Computed values

Formula & Case & Method & Remark & Result \\
\hline
hydroxylated monoclinic HfO2(-111), with 2.3 terminal OH, 2.3 bridging OH and 2.3 H2O per nm² & surface Hf atom (bonded to 6 O, and to Cl of the adsorbate; 1.9 Å below the adsorbate-free surface's top heavy atom; one of 2 alike) beside reacted Si2Cl6 (split into Cl4Si2 (on O) and 2 × Cl (on Hf)), coverage 0.76 per nm² & HSE06 ΔSCF on r2SCAN+rVV10 geometries & its lab check passed, but had no case like this; other products may be lower; less sure for a transition metal in a compound & XPS chemical shift of Hf 4f7/2 from the substrate component 0.09 eV \\
intermediate in the aqueous cleavage of the Ga-O bond of Ga(OH)2(H2O)-OIn(OH)2(H2O) (a cluster model of an oxide of In, Ga, Zn or Sn, such as IGZO or ITO) by oxalic acid & 3 further explicit waters, etchant at 1 mol/L, a path on which the metal first binds the new group; at this point: with the bond whole and a new group other than water on the metal & ωB97M-V/SMD//B3LYP-D4 & - & WBI of the Ga–O bond to the leaving group 0.43; IAO net charge q(Ga) of the central atom 1.32 e; charge of the departing O atom in the intrinsic atomic orbital basis -0.83 e \\